DFT results

Calculations on the first intermediate in the aqueous cleavage of the Sn-N bond of SnF3-NHSn(OH)3 (a cluster model of the oxidised surface of a nitride of Sn) by HF2⁻ (3 further explicit waters, etchant at 1 mol/L, a path on which the metal first binds the new group; at this point: with the bond whole and a new group other than water on the metal) with B3LYP-D4/C-PCM yield a tin–nitrogen separation along the bond to the leaving group of 2.185 angstrom, a new-bond length d(Sn–O) of 2.057 angstrom and an angle subtended at the central atom by the added group and the leaving group of 93 °.

With B3LYP-D4/C-PCM, we obtain for the intermediate in the aqueous cleavage of the Sn-N bond of SnF3-NHSn(OH)3 (a cluster model of the oxidised surface of a nitride of Sn) by HF with H3O⁺ (3 further explicit waters, etchant at 1 mol/L, its parts already together, a path on which the metal first binds the new group; at this point: with the bond whole and a new group other than water on the metal) a tin–nitrogen separation along the bond to the leaving group of 2.175 angstrom, a new-bond length d(Sn–O) of 2.143 angstrom and an angle subtended at the central atom by the added group and the leaving group of 96 °.